DFT results

We ran r2SCAN+rVV10 on rescaled r2SCAN geometries on N trapped at a vacancy of Ta in TaSi2 (space group P6222) (remark: not checked against measurements) and found that its log10 of the vacancy-to-host-atom ratio at which half of the nitrogen is trapped at 100 °C is -14.6, its log10 of the vacancy-to-host-atom ratio at which half of the nitrogen is trapped at 400 °C is -8.4 and its log10 of the vacancy-to-host-atom ratio at which half of the nitrogen is trapped at 800 °C is -5.5. When N at a vacancy trap on the Al sublattice of cubic Ni₃Al (trinickel aluminide) (space group Pm3̄m, No. 221) is calculated with PBEsol on rescaled r2SCAN geometries (remark: not checked against measurements; run without spin, though r2SCAN would give the crystal moments), the log10 of the vacancy-to-host-atom ratio at which half of the nitrogen is trapped at 100 °C is -9.4, the log10 of the vacancy-to-host-atom ratio at which half of the nitrogen is trapped at 400 °C is -6.1 and the log10 of the vacancy-to-host-atom ratio at which half of the nitrogen is trapped at 800 °C is -4.6.